Calculated properties

At the DFT (r2SCAN) level, TeIBr (P2₁/c) shows a principal component of the electric field gradient at the iodine nucleus of 103.64 10²¹ V/m², a field-gradient asymmetry (Vxx − Vyy)/Vzz at the I nucleus of 0.13 and a frequency of the upper ¹²⁷I NQR line of 515.5 MHz.